1. indium gallium oxide (amorphous, 3 In per 1 Ga), O atom (bonded to 2 In and 1 Ga; 3.38 Å from the defect) at interstitial H (charge -1; as H on metal; nearest metals Ga at 1.6 Å, In at 2.4 Å, In at 3.1 Å, In at 3.3 Å and Ga at 3.6 Å): LAK on r²SCAN geometries (remark: such values missed their lab check; a learned potential made the glass; usually not the lowest form at this charge; includes a lasting rearrangement of the glass) nuclear quadrupole coupling constant C_Q of ¹⁷O 5.54 MHz
2. indium zinc oxide (amorphous, 1 In per 2 Zn), O atom (bonded to 5 Zn at 2.01 to 2.20 Å), defect-free, quenched sample 3: LAK on r²SCAN geometries (remark: such values missed their lab check; a learned potential made the glass) nuclear quadrupole coupling constant C_Q of ¹⁷O 2.44 MHz
3. indium zinc oxide (amorphous, 5 In per 1 Zn), O atom (bonded to 3 In and 1 Zn; 3.09 Å from the defect) at an O vacancy holding one H (charge +1; as H on metal; the missing O was bonded to 2 In and 1 Zn; nearest metals Zn at 1.9 Å, In at 2.2 Å, In at 2.6 Å, Zn at 2.7 Å and In at 3.3 Å): r²SCAN (remark: such values missed their lab check; a learned potential made the glass; includes a lasting rearrangement of the glass) nuclear quadrupole coupling constant C_Q of ¹⁷O 3.87 MHz, asymmetry parameter of the nuclear quadrupole interaction 0.33
4. amorphous In-Ga-Zn-O (In:Ga:Zn = 1:4:1), O atom (bonded to 1 In and 3 Ga; 3.44 Å from the defect) at interstitial H (charge +1; as a hydroxyl; nearest metals Ga at 2.3 Å, Zn at 2.3 Å, Ga at 2.4 Å, Ga at 2.5 Å and In at 2.8 Å): r²SCAN (remark: such values missed their lab check; a learned potential made the glass) nuclear quadrupole coupling constant C_Q of ¹⁷O 3.65 MHz, asymmetry parameter of the nuclear quadrupole interaction 0.48